Formula & Symmetry & Theory & Remark & Result \\
\hline
ZrW$_{2}$(111)/Ru(0001) interface & - & r²SCAN+rVV10 & - & work of separation (WoS) 6.01 J/m²; shortest film–substrate distance 2.65 Å; junction contact potential -0.0837 eV \\
Ta(110) contact to ZnAl$_{2}$Se$_{4}$(100) & - & r²SCAN+rVV10 with HSE06 band edges & this method failed a lab check: a barrier's change between two metals on one substrate & n-type Schottky barrier height 1.67 eV; p-type Schottky barrier height 1.56 eV \\
1L-BiBrTe/1L-PtTeS & - & r²SCAN+rVV10 with HSE06 band edges & this method failed a lab check: barrier for holes & valence-band edge of PtTeS above that of BiBrTe -0.367 eV \\
Ni$_{3}$Se$_{2}$(01$\bar{1}$2) contact to LaSb$_{5}$O$_{12}$(10$\bar{1}$4) & - & r²SCAN+rVV10 with HSE06 band edges & this method failed a lab check: a barrier's change between two metals on one substrate & n-type Schottky barrier height 1.71 eV; p-type Schottky barrier height 3.00 eV \\
TiN(100)/CdZnTe$_{2}$(112) [zincblende (110)] interface & - & r²SCAN+rVV10 & - & shortest film–substrate distance 2.90 Å; interface dipole potential -1.72 eV \\
Fm-3m Pt(100) on R-3m NaTmS2(10-14) & - & r²SCAN+rVV10 & this method failed a lab check: work of separation & work of separation (WoS) 1.87 J/m² \\
orthorhombic In$_{2}$AlN$_{3}$ & Cmc2$_{1}$ & an estimate of the branch point (r²SCAN) & - & charge neutrality level above the VBM 1.85 eV \\
half-Heusler ScNiSb & - & a fit to the RPA's screening (on r²SCAN's bands) & - & reciprocal screening length 1.36 Å⁻¹ \\
(111) cubic Ni$_{3}$FeS$_{4}$ surface & P$\bar{4}$3m & DFT (r2SCAN) & - & surface energy σ 0.63 J/m² \\
TmMg(110)/MgAg(110) interface & - & r²SCAN+rVV10 & - & work of separation (WoS) 2.05 J/m²; shortest film–substrate distance 2.90 Å; junction contact potential -0.385 eV \\
1L-WSe$_{2}$/1L-MoS$_{2}$ & - & r²SCAN+rVV10 & - & interfacial binding energy (E$_{b}$) 17.7 meV Å⁻²; vertical distance between the layers 3.48 Å; interface dipole energy -0.0453 eV \\
LaOF(101)/MoO$_{3}$(100) interface & - & r²SCAN+rVV10 with HSE06 band edges & - & valence-band edge of LaOF above that of MoO$_{3}$ 2.25 eV; conduction-band edge of LaOF above that of MoO$_{3}$ 5.44 eV \\
BeF$_{2}$(10$\bar{1}$1)/Ge(110) interface & - & r²SCAN+rVV10 & - & work of separation (WoS) 0.461 J/m²; shortest film–substrate distance 2.01 Å; interface dipole potential 0.325 eV \\
(102) tetragonal TiCuGeAs surface & P4/nmm & DFT (r2SCAN) & - & surface energy σ 1.10 J/m² \\
AlP(110)/NaBiO$_{3}$(0001) interface & - & r²SCAN+rVV10 & - & work of separation (WoS) 0.208 J/m²; shortest film–substrate distance 2.86 Å; interface dipole potential 0.518 eV \\
La on CdS(10-10) & - & r²SCAN with HSE06 band edges & this method failed a lab check: a barrier's change between two contacts on one III–V crystal; this method failed a lab check: a barrier's change between two nitrides or other such compounds on Si or Ge & n-type Schottky barrier height -0.225 eV; p-type Schottky barrier height 2.39 eV \\
Pb(111) on TiO2(101) (rutile structure) & - & r²SCAN+rVV10 with HSE06 band edges & - & n-type Schottky barrier height 0.400 eV \\
1L phosphorene/Zn(0001) & - & r²SCAN+rVV10 with HSE06 band edges & this method failed a lab check: a barrier's change between two contacts, against spectra & n-type Schottky barrier height 0.324 eV; p-type Schottky barrier height 1.19 eV \\
MnTe(0001)/ZnTe(111)B interface & - & r²SCAN+rVV10 with HSE06 band edges & - & valence-band edge of MnTe above that of ZnTe -0.897 eV; conduction-band edge of MnTe above that of ZnTe -1.87 eV \\
Fm-3m Ag(111) on R-3m Sr3P2O8(0001) & - & r²SCAN+rVV10 & this method failed a lab check: work of separation & work of separation (WoS) 0.466 J/m² \\
cubic C(111)/Mg$_{4}$Nb$_{2}$O$_{9}$(0001) interface & - & r²SCAN+rVV10 & - & shortest film–substrate distance 2.17 Å \\
CdZnTe$_{2}$(112) [zincblende (110)]/Cu$_{2}$SiS$_{3}$(010) interface & - & r²SCAN+rVV10 with HSE06 band edges & - & valence-band edge of CdZnTe$_{2}$ above that of Cu$_{2}$SiS$_{3}$ 0.445 eV; conduction-band edge of CdZnTe$_{2}$ above that of Cu$_{2}$SiS$_{3}$ -0.531 eV \\
Bi2Te3 on SnSe & - & r²SCAN+rVV10 with HSE06 band edges & unreliable, as it has next to no gap & conduction-band edge of Bi$_{2}$Te$_{3}$ above that of SnSe -1.70 eV \\
Hg$_{0.25}$Zn$_{0.1875}$Cd$_{0.5625}$Se–Zn$_{0.375}$Cd$_{0.25}$Mg$_{0.375}$S$_{0.1875}$Se$_{0.8125}$ heterointerface, (001) orientation, at the in-plane lattice constant of InP & - & HSE06+SOC & - & conduction-band edge of Zn$_{0.375}$Cd$_{0.25}$Mg$_{0.375}$S$_{0.1875}$Se$_{0.8125}$ above that of Hg$_{0.25}$Zn$_{0.1875}$Cd$_{0.5625}$Se 0.942 eV; valence-band edge of Hg$_{0.25}$Zn$_{0.1875}$Cd$_{0.5625}$Se above that of Zn$_{0.375}$Cd$_{0.25}$Mg$_{0.375}$S$_{0.1875}$Se$_{0.8125}$ 0.511 eV; theoretical band gap E$_{g}$ of Hg$_{0.25}$Zn$_{0.1875}$Cd$_{0.5625}$Se 0.990 eV; theoretical band gap E$_{g}$ of Zn$_{0.375}$Cd$_{0.25}$Mg$_{0.375}$S$_{0.1875}$Se$_{0.8125}$ 2.44 eV \\